Computed values

Compound & Case & Functional & Remark & Result \\
\hline
gas-phase pre-insertion complex of NbF5 and SiF2 leading to Nb(SiF3)F4 & total electron spin 0 & ωB97X-D3(BJ) & - & r(Nb–F) of the scissile bond 2.09 Å; MBO of the Nb–F bond that breaks in the reaction 0.38; niobium–silicon distance for the bond that the reaction forms 3.17 Å; Mayer bond index of the Nb-Si bond that the reaction creates 0.06; silicon–fluorine distance for the bond that the reaction forms 1.87 Å; Mayer bond index of the Si-F bond that the reaction creates 0.54 \\
transition state for the gas-phase protolysis reaction NbF5 + HCOOH → Nb(HCOO)F4 + HF & S = 0 pathway & ωB97X-D3(BJ) & - & r(Nb–F) for the bond being broken 2.33 Å; Nb-F Mayer bond order (breaking bond) 0.29; r(H–O) for the bond being broken 1.58 Å; H-O Mayer bond order (breaking bond) 0.08; r_Nb–O (forming bond) 2.13 Å; MBO of the forming Nb–O bond 0.85 \\
gaseous NbFCl4 & name: tetrachlorofluoroniobium & ωB97X-D3(BJ) & - & distance between the niobium and fluorine atoms 1.865 Å; minimum center–ligand bond length r(Nb–Cl) 2.254 Å; longest Nb–Cl distance from the central atom to a ligand 2.304 Å; smallest ∠(Cl–Nb–Cl) 91 degrees; maximum Cl-Nb-Cl angle 120 degrees; min ∠Cl-Nb-F 89 degrees \\
gaseous NbF2Cl2⁻ & triplet, anion of: dichlorodifluoroniobium & ωB97X-D3(BJ) & a ground state's spin is unsure & r(Nb-F) (center to ligand) 1.950 Å; r(Nb-Cl) (center to ligand) 2.407 Å; chlorine–niobium–chlorine angle 102 degrees; chlorine–niobium–fluorine angle 111 degrees; fluorine–niobium–fluorine angle 110 degrees \\
gaseous NbFCl2⁻ & quartet, anion of: dichlorofluoroniobium & ωB97X-D3(BJ) & - & distance between the niobium and fluorine atoms 1.954 Å; r(Nb-Cl) (center to ligand) 2.413 Å; chlorine–niobium–chlorine angle 125 degrees; chlorine–niobium–fluorine angle 117 degrees \\
entrance-channel complex of the gas-phase NbF5 + H → NbF4 + HF abstraction & multiplicity: doublet & ωB97X-D3(BJ) & - & r(Nb–F) of the scissile bond 1.83 Å; MBO of the Nb–F bond that breaks in the reaction 0.97; hydrogen–fluorine distance for the bond that the reaction forms 3.30 Å; Mayer bond index of the H-F bond that the reaction creates 0.00 \\
the gas-phase ligand exchange NbF5 + AlH3 → NbHF4 + AlH2F & - & ωB97X-D3(BJ) & - & bond length r(Nb–F) (reactant 1, reacting bond) 1.87 Å; Nb-F Mayer BO (reacting bond, reactant 1) 0.93; Hirshfeld stockholder charge of the first reactant's niobium atom 1.16 e; R_Al–H (reacting bond in reactant 2) 1.59 Å; second-reactant Mayer bond order for the Al–H bond that undergoes reaction 0.95; net atomic charge of Al in the second reactant from Hirshfeld analysis 0.49 e \\
gas-phase ligand-exchange intermediate (reactants NbF5 + Al(CH3)3, products Nb(CH3)F4 + Al(CH3)2F) & in the singlet state, with the new bonds and those yet to be cleaved & ωB97X-D3(BJ) & - & r(Nb–F) of the scissile bond 2.09 Å; MBO of the Nb–F bond that breaks in the reaction 0.38; r(Al–C) of the scissile bond 2.17 Å; MBO of the Al–C bond that breaks in the reaction 0.42; niobium–carbon distance for the bond that the reaction forms 2.32 Å; Mayer bond index of the Nb-C bond that the reaction creates 0.78 \\
bimolecular gas-phase exchange NbF5 + SiCl4 → NbClF4 + SiCl3F & - & ωB97X-D3(BJ) & - & bond length r(Nb–F) (reactant 1, reacting bond) 1.87 Å; Nb-F Mayer BO (reacting bond, reactant 1) 0.93; Hirshfeld stockholder charge of the first reactant's niobium atom 1.16 e; R_Si–Cl (reacting bond in reactant 2) 2.02 Å; second-reactant Mayer bond order for the Si–Cl bond that undergoes reaction 1.25; net atomic charge of Si in the second reactant from Hirshfeld analysis 0.34 e \\
gaseous NbF4⁻ & singlet, anion of: niobium tetrafluoride & ωB97X-D3(BJ) & - & r(Nb-F) (center to ligand) 1.921 Å; smallest ∠(F–Nb–F) 90 degrees; maximum F-Nb-F angle 171 degrees \\
gas-phase NbF5 + SiCl3 abstraction product complex before separation into NbF4 and SiCl3F & multiplicity: doublet & ωB97X-D3(BJ) & - & r(Nb–F) of the scissile bond 2.46 Å; MBO of the Nb–F bond that breaks in the reaction 0.11; silicon–fluorine distance for the bond that the reaction forms 1.62 Å; Mayer bond index of the Si-F bond that the reaction creates 0.97 \\
gaseous NbF⁺ & quartet, cation of: niobium monofluoride & ωB97X-D3(BJ) & - & distance between the niobium and fluorine atoms 1.810 Å \\
the transition state of the gas-phase ligand exchange NbF5 + AlH3 → NbHF4 + AlH2F & singlet path, step 2 of 2 & ωB97X-D3(BJ) & - & r(Nb–F) of the scissile bond 2.18 Å; MBO of the Nb–F bond that breaks in the reaction 0.31; r(Al–H) of the scissile bond 2.01 Å; MBO of the Al–H bond that breaks in the reaction 0.18; niobium–hydrogen distance for the bond that the reaction forms 1.80 Å; Mayer bond index of the Nb-H bond that the reaction creates 0.78 \\
activated complex in the gas-phase protolytic reaction NbF5 + (CH3)2NNH2 → Nb(CH3N(CH3)NH)F4 + HF & S = 0 pathway & ωB97X-D3(BJ) & - & r(Nb–F) for the bond being broken 2.21 Å; Nb-F Mayer bond order (breaking bond) 0.42; r(H–N) for the bond being broken 1.27 Å; H-N Mayer bond order (breaking bond) 0.41; r_Nb–N (forming bond) 2.15 Å; MBO of the forming Nb–N bond 1.07 \\
NbClF4···SiH2ClF product complex formed by gas-phase ligand exchange between NbF5 and SiH2Cl2 & total electron spin 0 & ωB97X-D3(BJ) & - & r(Nb–F) of the scissile bond 2.35 Å; MBO of the Nb–F bond that breaks in the reaction 0.17; r(Si–Cl) of the scissile bond 3.23 Å; MBO of the Si–Cl bond that breaks in the reaction 0.05; niobium–chlorine distance for the bond that the reaction forms 2.34 Å; Mayer bond index of the Nb-Cl bond that the reaction creates 1.00 \\
the transition state of the gas-phase ligand exchange NbF5 + SiCl4 → NbClF4 + SiCl3F & singlet path & ωB97X-D3(BJ) & - & r(Nb–F) for the bond being broken 2.13 Å; Nb-F Mayer bond order (breaking bond) 0.32; r(Si–Cl) for the bond being broken 2.38 Å; Si-Cl Mayer bond order (breaking bond) 0.59; r_Nb–Cl (forming bond) 2.48 Å; MBO of the forming Nb–Cl bond 0.65 \\